Crystal; Symmetry; Case; Method; Remark; Result
corundum-type Rh2O3; -; +1.6% biaxial strain in the (0001) plane; SevenNet-0+D3(BJ) (machine-learned potential); without LO-TO splitting; top zone-centre optical mode 504 cm⁻¹
Ba2HfS4; I4/mmm, No. 139; -; PET-OMat-S (machine-learned potential); -; volume per atom 27.9 Å³/atom
Ru2IrNi; Pmm2, No. 25; -; AM05; -; "mean density of states in a window of roughly ±0.2 eV centred on E_F 1.201 states/eV per atom; average electron speed at the Fermi level 3.080 10⁵ m/s"
TiSiC2; R3m; +2.4% uniaxial strain along [0001]; LDA; -; "energy difference ΔE with respect to the unstrained lattice 6.945 meV atom⁻¹; uniaxial stress (tension positive) 8.226 GPa"